Simulation summary

PBEsol+DMFT run on W₂Mo₂Co (space group Cm, #8) finished: largest paramagnetic-state d-shell local moment at long times = 0.951 Bohr magnetons, maximum instantaneous local moment of a d shell = 1.737 Bohr magnetons, quasiparticle mass enhancement factor m*/mb = 1.848
PBEsol+DMFT run on LiLaNiSn (space group F-43m, #216) finished: largest paramagnetic-state d-shell local moment at long times = 0.031 Bohr magnetons, maximum instantaneous local moment of a d shell = 0.999 Bohr magnetons
PBEsol+DMFT run on Sr₂MnO₃F (space group P4/nmm, #129), (100) facet, 3.8 Å thick layer (remark: not the ground state) finished: largest paramagnetic-state d-shell local moment at long times = 3.878 Bohr magnetons, maximum instantaneous local moment of a d shell = 3.962 Bohr magnetons
PBEsol+DMFT run on CoNi₂AuN (space group P4/mmm, #123), tin on the cobalt site, site fraction 1/6 finished: largest paramagnetic-state d-shell local moment at long times = 1.329 Bohr magnetons, maximum instantaneous local moment of a d shell = 1.713 Bohr magnetons